Computed values

rhombohedral Zn₃In₂O₆ (R3m, #160)
functional: PET-OMAD-S (machine-learned potential)
V/N: 13 A^3/atom